First-principles data

With r²SCAN+rVV10 with HSE06 band edges, we obtain for the HgI2(001) (P42/nmc)/RaF2(110) (Fm-3m) heterojunction a valence band discontinuity ΔE_v (positive if higher in HgI2) of 3.15 eV and a conduction band discontinuity ΔE_c (positive if higher in HgI2) of -2.89 eV.
With r²SCAN+rVV10 with dielectric-dependent hybrid r²SCAN band edges, we obtain for the CuGaS2(103) (I-42d)/CuInS2(103) (I-42d) heterojunction (remark: not checked against measurements) a valence band discontinuity ΔE_v (positive if higher in CuGaS2) of -0.12 eV and a conduction band discontinuity ΔE_c (positive if higher in CuGaS2) of 1.01 eV.